Computed values

Ba3SiSe in No. 156; HSEsol; calculated minimum vertical band gap 0.808 eV
Si2GeO6 in No. 21, ε_biax = +2% in the (001) plane; HSE06@PBE; calculated minimum vertical band gap 6.689 eV